Simulation summary

Task: estimate the DFT-r2SCAN result for the (031) surface of MnFeB (Fmmm).
Answer: surface energy γ 2.6 J/m2

Task: estimate the DFT-r2SCAN result for a (312)-oriented tetragonal diiron boride surface (I4/mcm).
Answer: surface energy γ 2.7 J/m2

Task: estimate the DFT-r2SCAN result for a (100)-oriented surface of silver sulfide bromide (Ag3SBr) (Cmcm) (remark: perhaps lowered by a distortion).
Answer: surface energy γ 0.2 J/m2

Task: estimate the DFT-r2SCAN result for a (111)-oriented CoYbGe2 surface (Cmcm) (ISPIN = 1).
Answer: surface energy γ 1.2 J/m2

Q: What does RPBE give for the (010) surface of InSn4Bi (C2/m) (remark: perhaps lowered by a distortion)?
A: The surface energy γ is 0.2 J/m2.

Task: estimate the DFT-r2SCAN result for the (010) surface of Cu4ZnSi2S7 (Cc).
Answer: surface energy γ 0.5 J/m2

Task: estimate the r2SCAN+rVV10 result for a (010)-oriented Sn3Ca9Na2O4 surface (Cmmm).
Answer: surface energy γ 0.8 J/m2

Task: estimate the DFT-r2SCAN result for the (100) surface of Mn5Ga2Al (I4/mmm).
Answer: surface energy γ 1.5 J/m2

Q: What does DFT-r2SCAN give for the (20-21) surface of Hf2TaW3 (P63/mmc)?
A: The surface energy γ is 3.0 J/m2.

Q: What does r2SCAN+rVV10 give for a (112)-oriented SnMgCu2Te4 surface (I-42m) (remark: may be polar)?
A: The surface energy γ is 0.5 J/m2.

Task: estimate the DFT-r2SCAN result for the (110) surface of cubic SrSnO3 (Pm-3m).
Answer: surface energy γ 1.4 J/m2

Q: What does DFT-r2SCAN give for the (210) surface of SrPbSe2 (Fd-3m)?
A: The surface energy γ is 0.4 J/m2.